Crystal	Space group	Theory	Maximum sphere-projected spin moment [μ_B]
Co2SrAs2	I4/mmm	r2SCAN	1.08